C11H11N3S2 [P-1] by r²SCAN+rVV10 -> calculated energy gap 2.96 eV
Ba2Ag3AuSb4 [P-4m2] by r²SCAN+rVV10 -> density ρ 7.98 g/cm3
OsCl3F [Pmma] by r²SCAN+rVV10 -> Os-projected spin moment magnitude from a calculation with spin-orbit coupling 0.82 μ_B, F-projected spin moment magnitude from a calculation with spin-orbit coupling 0.15 μ_B
Na2PdH6 [Fm-3m] by DFT-r2SCAN -> formation energy -0.24 eV/atom